With r2SCAN meta-GGA, we obtain for BaB$_{2}$C$_{4}$ in Amm2, No. 38 a magnetization M of 0.00 μ_B/atom.